Simulation summary

O8P2SrZr (C2/m); r²SCAN+D3(BJ)-ATM (remark: without LO-TO splitting); top optical phonon 1208 cm⁻¹
AgCo2Zr2 (C2/m); SOGGA; net moment 0.00 μB per atom
BaGa2Pd2Sc (P-3m1); PBEsol; resistivity times mean free path, ρλ (along c) 21.33 10⁻¹⁶ Ω m²; Poisson's ratio (Hill average) 0.384; longitudinal speed of sound in a polycrystal 3.659 km/s; transverse speed of sound in a polycrystal 1.587 km/s; elastic Debye temperature 192.1 K
B4NPSb2 (R3m); PET-OMAD-S (machine-learned potential); lowest optical phonon at the zone centre (negative if imaginary) -56.92 cm⁻¹
IrNbSi (F-43m); PET-MAD-S 1.6 (machine-learned potential); lowest optical phonon at the zone centre (negative if imaginary) 223.2 cm⁻¹
MoN2 (P-6m2), +2.25% biaxial strain in the (0001) plane, other dimensions held; M11; calculated band gap 4.86 eV
Al2InN6Sc2Y (Cm), +3% shear strain between [001] and [010]; r²SCAN; mean distance to the nearest neighbour 2.134 Å; shortest distance from In to its first shell of neighbours 2.249 Å; longest distance from In to its first shell of neighbours 2.382 Å
Zr3Co (Cmcm); EAM (force field) (remark: doubtful: it relaxed to a cell whose proportions differ from the given one's by over 8%; without LO-TO splitting); top optical phonon 237 cm⁻¹
ordered Sc0.25Al0.75N (Amm2); mTASK; calculated smallest direct gap 4.664 eV
GeNaP (P63mc); PBEsol; elastic constant C13 18.08 GPa; elastic constant C33 62.49 GPa; elastic constant C44 17.62 GPa; Poisson's ratio (Hill average) 0.232; longitudinal speed of sound in a polycrystal 4.945 km/s; transverse speed of sound in a polycrystal 2.922 km/s
N4NbSc3 (Cmmm); r²SCAN; calculated band gap 0.00 eV
InAlTe3 (P21/m), +3.6% shear strain between [010] and [001]; HSE06+D3; mean distance to the nearest neighbour 2.687 Å; shortest distance from Al to its first shell of neighbours 2.541 Å; longest distance from Al to its first shell of neighbours 2.676 Å